CaSn3O4 (P-62c, hexagonal)
functional: r²SCAN
mean electron effective mass: 0.58 m_e

FrAu3S2 (P-3m1)
functional: SCAN+rVV10
mean electron effective mass: 0.32 m_e

ZrTaO4F (P222_1, orthorhombic)
functional: r²SCAN
remark: doubtful: two programs disagree under PBEsol
mean electron effective mass: 1.59 m_e

ordered Mg0.5Cd0.5As2 (F222, orthorhombic), 1:1 superlattice
functional: TASK
mean electron effective mass: 0.32 m_e

Ag4TiTe4 (I-42m, tetragonal)
functional: r²SCAN
mean electron effective mass: 1.01 m_e

CsInSe2 (I-4m2, tetragonal)
functional: r²SCAN
mean electron effective mass: 0.21 m_e

Ga2AlB2P5 (R3m)
functional: r2SCAN+rVV10+SOC
mean electron effective mass: 0.38 m_e

Lu2AlGaW2O12 (P-3, trigonal)
functional: r²SCAN
mean electron effective mass: 1.24 m_e

Li5AgSb2O8 (P-4, tetragonal)
functional: HSE
mean electron effective mass: 0.45 m_e

BiSbSeTe2 (R-3m, rhombohedral)
functional: HSE
mean electron effective mass: 0.10 m_e

AgCN (P6mm, hexagonal)
functional: mTASK
mean electron effective mass: 0.48 m_e

Ba2Sr2Ti2Se5S3 (P1)
functional: SCAN+rVV10
mean electron effective mass: 1.41 m_e

BaMgO2 (P4/nmm, tetragonal)
functional: r²SCAN
mean electron effective mass: 0.52 m_e

MgZnSn2O6 (Imm2)
functional: r²SCAN
mean electron effective mass: 0.31 m_e

MgBeSe2 (I-42d, tetragonal)
functional: AK13
mean electron effective mass: 0.48 m_e

Cd2P2O7 (C2/m, monoclinic)
functional: GGA-PBEsol
mean electron effective mass: 0.40 m_e